Calculated properties

Formula	Symmetry	Theory	Volume [Å³ per atom]
TbHSe	P-6m2	r²SCAN	16.8
NH4VO2(SO4)·3H2O	P21	r2SCAN+rVV10	8.5
C4H4ClCuN2S	P-1	r2SCAN+rVV10	11.7
LaCu3Ti4O12	Im-3	r2SCAN+U	10.4
Ca6Au2Sn7	C2/m	r²SCAN	27.9
Fe2OF3	Amm2	r2SCAN+U	11.6
BaSr12Ca5	C2/m	r²SCAN	53.4
Mg2Rh4AlSn	P4/mmm	r²SCAN	14.6
CeEuNi2Sn4	Amm2	r²SCAN	23.2
Fe3Ni7	C2/m	r²SCAN	10.9
WICl3	C2/c	r2SCAN+U+rVV10	28.4
Ti3Zn2N	P4132	r²SCAN	13.2